DFT results

At the rev-vdW-DF2 level, the reaction Ru(dmbd)* + O* → Ru* + CH3C(CH2)C(CH2)(CH3)O* on Ru(10-11) (dmbd: 2,3-dimethylbutadiene) (remark: the saddle is only one stage's, and another may be higher; DFT didn't follow the whole path) shows a TS Ru···C distance (bond cleavage) of 3.63 angstrom, a r(C···O) of the newly forming bond in the transition structure of 1.50 angstrom, an imaginary frequency of the transition state (magnitude, rigid slab) of 46 cm-1, a net QTAIM charge on the adsorbate in the transition state of -1.05 e and a zero-point energy contribution to the forward activation barrier of 0.00 eV.